* amorphous InGaZnO4 (cooled at 270 K/ps), In atom (bonded to 6 O; 3.90 Å from the defect) at interstitial H (charge +1; as a hydroxyl; nearest metals Ga at 2.3 Å, Ga at 2.5 Å, In at 3.2 Å, Ga at 3.4 Å and In at 3.5 Å): HSE06 on r2SCAN geometries (remark: such values missed their lab check, which had only other elements; a learned potential made the glass; includes a lasting rearrangement of the glass) QCC C_Q for In-115 144 MHz